DFT results

NbCoGe (Pnma)
functional: r²SCAN
volume: 14.0 Å³/atom

(001) tetragonal Ba₂La₂Sc₂HfRu₂As₂O₈ surface (I4/mmm)
functional: r²SCAN
surface energy: 0.98 J/m2

(201) monoclinic Sc₃S₄ surface (C2/m)
functional: r²SCAN
surface energy: 0.59 J/m2

cubic Ga₄GeSe₄ (Pa3̄)
functional: HSEsol
calculated least direct gap: 2.09 eV
calculated band gap with spin-orbit coupling: 1.95 eV
density: 5.36 g/cm³
energy above competing phases: 35 meV/atom

cubic Li₃Al (Pm3̄m)
functional: r²SCAN
volume: 17.3 Å³/atom

orthorhombic RhO₂ (Pbcn)
functional: r2SCAN+rVV10, from the optical spectrum
plasma energy of the free electrons: 1.53 eV

chalcopyrite BeSiN₂ (I4̄2d), temperature: 300
functional: Boltzmann equation in PBEsol
mean lattice thermal conductivity at 300 K by the Boltzmann equation in PBEsol: 184.69 W/(m K)
lattice thermal conductivity in its worst direction at 300 K by the Boltzmann equation in PBEsol: 173.01 W/(m K)
ratio of the best direction's lattice thermal conductivity to the worst's at 300 K by the Boltzmann equation in PBEsol: 1.20
mean width of the phonons, as a share of their frequency, at 300 K by the Boltzmann equation in PBEsol: 0.14 %
share of the lattice thermal conductivity that is tunnelling between modes at 300 K by the Boltzmann equation in PBEsol: 0.33 %

trigonal Y₄SbTe₃ (P3̄m1)
functional: r²SCAN
bulk modulus: 65 GPa

trigonal ScTiW₂C₄ (P3̄m1)
functional: r²SCAN
formation energy: -0.53 eV/atom

CsCdTe2 (P21/c), (212) surface
functional: r2SCAN+rVV10
remark: perhaps lowered by a distortion
surface energy: 0.18 J/m2

La5Mg2N6 (P63/mmc)
functional: r2SCAN, with independent particles
film's extinction coefficient k at 193 nm: 1.32
film's refractive index n at 193 nm: 2.16

ZnSc6N4 (I4/mmm)
functional: r²SCAN
resistivity at 300 K of a square wire 8 nm wide in r2SCAN: 35.5 μΩ cm

orthorhombic (SF₃)(BF₄) (Pnma), element: S
functional: the Bethe-Salpeter equation for an X-ray absorption spectrum (on r2SCAN's bands)
cross-section at the first peak of the S K edge by the Bethe-Salpeter equation: 1.44 Mb

(100) orthorhombic Sr₂Pb surface (Pnma)
functional: r²SCAN
surface energy: 0.56 J/m2

orthorhombic Cs₂CdZnAu₂Te₄ (C222)
functional: r2SCANh
electronic permittivity: 5.46
lowest optical vibration at Γ: 18 cm⁻¹
highest vibration at Γ, with the longitudinal shift: 196 cm⁻¹

tetragonal Ti₂Co₂SnTe (P4̄m2)
functional: r2SCAN+rVV10
density: 7.66 g/cm³
energy above competing phases: -17 meV/atom
cohesive energy: 4.86 eV/atom

Ag2CdSiTe4 (Pmn21)
functional: r²SCAN
calculated band gap: 0.74 eV

cubic Co₇Pt (Fm3̄m)
functional: r²SCAN
largest atomic moment: 2.04 μB
magnetisation: 1.74 T
size of the spin polarisation at Fermi level: 68 %
lead of parallel spins over the best other order: 136 meV per magnetic atom

cubic Cu₃SiH (Pm3̄m)
functional: PBEsol
bulk modulus: 155 GPa

tetragonal AlP (P4₂/mnm)
functional: r²SCAN
volume: 21.5 Å³/atom

(011̄1) trigonal MgZn₂As₂ surface (P3̄m1)
functional: r2SCAN+rVV10
surface energy: 0.81 J/m2

YSnGe (Cmcm), spin-orbit: if heavy
functional: the bands' velocities (r2SCAN, with PBEsol's spin-orbit correction)
plasma energy in r2SCAN, with any correction for spin-orbit coupling: 5.18 eV

(113) tetragonal ErScZr₂Ru₄ surface (P4/mmm)
functional: r²SCAN
surface energy: 2.33 J/m2

rhombohedral Sb₄Se₅S (R3m)
functional: HSE06
calculated band gap: 0.45 eV